First-principles data

Compound; System; Functional; Remark; Net spin on the atom (in its Voronoi cell) [electrons]
β-SiC; Fe at the Si position, 3C polytype, charge 0, spin 2, about C3v symmetry, nucleus: Si with 4 C at 1.88 to 1.89 Å, 3.07 Å from the atom with the most spin, mean of 3 alike; r²SCAN on HSE06 geometries; may be spin-contaminated; 0.012